DFT results

Na₄Zn₂SnGeO₈ in P1̄ by GGA-PBE -> ΔE_mix vs. C2/m Na₂ZnGeO₄ and C2/m Na₂ZnSnO₄ 5.359 meV per atom